First-principles data

Within scalar-relativistic r²SCAN, an isolated pair of neutral La and Pb atoms (lowest electronic state found, the interaction energy over the bare nuclei's repulsion) (remark: not checked against measurements) is found to have a screening function (0.4 Å apart) of 0.0571, a screening function (0.45 Å apart) of 0.0452, a screening function (0.5 Å apart) of 0.0365, a screening function (0.6 Å apart) of 0.0241, a screening function (0.7 Å apart) of 0.0163 and a screening function (0.8 Å apart) of 0.0114.

Within scalar-relativistic r²SCAN, a single gas-phase pair of neutral Lu and Re atoms (lowest state found, E_int/Vnn, with Vnn the nuclear repulsion energy) (remark: not checked against measurements) is found to have a screening function (0.4 Å apart) of 0.0528, a screening function (0.45 Å apart) of 0.0414, a screening function (0.5 Å apart) of 0.0324, a screening function (0.6 Å apart) of 0.0197, a screening function (0.7 Å apart) of 0.0123 and a screening function (0.8 Å apart) of 0.00789.